DFT results

DFT-r2SCAN run on (100)-oriented As₂Zn surface (space group Pna2₁, #33) finished: ionisation energy = 4.92 eV
DFT-r2SCAN run on (100)-oriented InO₃Pa surface (space group Pm-3m, #221) finished: ionisation energy = 5.17 eV